First-principles data

Within transition-state theory on optB88-vdW//r2SCAN+rVV10, tricarbonyl(trimethylenemethane)ruthenium adsorbed on a full inhibitor layer of pivalic acid (bound by tBuCOOH → C5H9O2* + ½ H2; 3.8 per nm²) on bare Ru(0001) surface (lateral cell area: 1.57 nm²) (remark: not checked against measurements; with estimated vibrations) is found to have an activation energy for molecular desorption from the Arrhenius equation at 250 °C of 0.66 eV, a 150 °C rate constant for desorption as the intact molecule, as log10(k/s⁻¹) of 9.7, a 250 °C rate constant for desorption as the intact molecule, as log10(k/s⁻¹) of 11.2 and a 350 °C rate constant for desorption as the intact molecule, as log10(k/s⁻¹) of 12.2.

Within PBEsol, an ordered substitutional alloy with Ge occupying 1/8 of the Si sites in Si (silicon) (Fd-3m) (Si7Ge (P-43m), uncharged cell, pure shear stress on (111) along [11-2], other stresses zero) is found to have a shear force per unit deformed area at 1.4% shear strain of 0.72 GPa, a shear force per unit deformed area at 3.5% shear strain of 1.73 GPa, a shear force per unit deformed area at 7% shear strain of 3.21 GPa, a shear force per unit deformed area at 10.5% shear strain of 4.36 GPa, a shear force per unit deformed area at 14% shear strain of 5.24 GPa and a shear force per unit deformed area at 17.5% shear strain of 5.81 GPa.

Ruddlesden-Popper Sr3Ti2O7 with 4 Ca for Sr in 2 formula units (lowest arrangement found, stress-free, space group Cmc21, the ideal Ruddlesden-Popper cell's axes a ≤ b) was studied in r2SCAN+rVV10 (remark: not checked against measurements; the cell is polar, so this may be a frozen ferroelectric's response; includes local shifts around the defects), where its point-charge polarization with formal ionic charges equals 8.4 μC cm⁻².

Within r2SCAN, vacancy-compensated P21/c HfO2 with 6.25 cation% La and 1.56% of the O sites empty (dopants filling adjacent cation layers in sequence, layer normal along c of the polar phase) (variable-cell relaxation to zero stress, Hf30La2O63 supercell) (remark: not checked against measurements) is found to have a smallest of the three pseudocubic lattice parameters of 5.158 Å, an intermediate pseudocubic lattice parameter of 5.215 Å and a longest edge of the pseudocubic cell of 5.320 Å.

the breaking of the Si-C bond by H2O attack on Si(OSiH3)3-CH3 (a molecular model of low-k organosilicate) in aqueous media (+3 explicit H2O, pure H2O, associative, not the lowest path found) was studied in DLPNO-CCSD(T)/CBS//B3LYP-D4 plus ωB97M-V/SMD solvation (remark: this method missed its lab check), where its largest free energy barrier at 25 °C measured from the reactants or any preceding minimum equals 226.5 kJ/mol.

Mo3B2 (P4/mbm) was studied in rev-vdW-DF2, where its maximum phonon frequency without LO-TO splitting equals 592 1/cm, its zero-point vibrational energy equals 0.060 eV atom⁻¹ and its phonon entropy at 298 K per mole of formula units equals 102.4 J/(mol K).

An O atom (bonded to 2 In and 2 Zn; 3.72 Å from the defect) at an O vacancy (charge +2; the missing O was bonded to 1 In and 3 Zn; nearest metals Zn at 2.0 Å, Zn at 2.2 Å, In at 2.4 Å, Zn at 2.7 Å and Zn at 3.3 Å) in amorphous In-Zn oxide (In:Zn = 1:2) was studied in r2SCAN (remark: not checked against measurements; a learned potential made the glass; includes a lasting rearrangement of the glass; without the cell's charged background, about 0.2 eV higher per unit of positive charge; with the core hole its sign may differ), where its ΔE_B(O 1s, initial state) with respect to the pristine-film O average equals -0.39 eV and its O 1s BE shift (initial state only, same atom, defective minus pristine) equals -0.11 eV.

Al_ad on free-standing ML 2H-WS2 was studied in r2SCAN+rVV10 (remark: a shallow level, mostly set by the cell's size; depends on the cell's size; such values missed their lab check), where its (+1/0) CTL above the VBM equals 1.52 eV, its (+1/0) CTL below the CBM equals 0.45 eV and its charge-state transition energy E(+1/0) on the absolute vacuum scale equals -4.43 eV.